- Σ27(552) molybdenum grain boundary with sulfur replacing the host atom at the crowded site: r²SCAN per-defect segregation energy -2.66 eV, grain boundary excess volume 0.651 Å
- a Σ17(530) grain boundary in Cu with C in hole 1: r²SCAN (on a learned potential's structure, mesh ang: 32) per-defect segregation energy -0.6 eV, GB energy 0.69 J/m²